Computed values

Within r2SCAN, Y solute in zirconium mononitride (space group No. 225) (rich limits set by the pure elements or spontaneous vacancies, ignoring other compounds) (remark: this method missed its lab check) is found to have an equilibrium activation energy for diffusion by the Zr vacancy mechanism, relative to its most stable site (Zr-rich limit) of 6.57 eV and an equilibrium E<sub>a</sub> for Zr-vacancy-assisted diffusion from the ground-state site, N-rich of 4.35 eV.
Mg solute in zirconium monocarbide (space group No. 225) (rich limits set by the pure elements or spontaneous vacancies, ignoring other compounds) was studied in r2SCAN (remark: this method missed its lab check; this route is in doubt), where its equilibrium activation energy for diffusion by the Zr vacancy mechanism, relative to its most stable site (Zr-rich limit) equals 10.89 eV and its equilibrium E<sub>a</sub> for Zr-vacancy-assisted diffusion from the ground-state site, C-rich equals 9.75 eV.
Ag solute in zirconium boride (space group No. 191) (rich limits set by the pure elements or spontaneous vacancies, ignoring other compounds) was studied in optB86b-vdW on r²SCAN geometries (remark: the same calculation in r2SCAN missed its lab check; may not be converged with the cell's size; this route is in doubt), where its equilibrium activation energy for diffusion by the Zr vacancy mechanism, relative to its most stable site (Zr-rich limit) equals 11.94 eV and its equilibrium E<sub>a</sub> for Zr-vacancy-assisted diffusion from the ground-state site, B-rich equals 6.86 eV.
Within optB86b-vdW on r²SCAN geometries, V solute in zirconium disilicide (space group No. 63) (rich limits set by the pure elements or spontaneous vacancies, ignoring other compounds) (remark: the same calculation in r2SCAN missed its lab check; this route is in doubt) is found to have an equilibrium activation energy for diffusion by the Zr vacancy mechanism, relative to its most stable site (Zr-rich limit) of 9.34 eV and an equilibrium E<sub>a</sub> for Zr-vacancy-assisted diffusion from the ground-state site, Si-rich of 5.65 eV.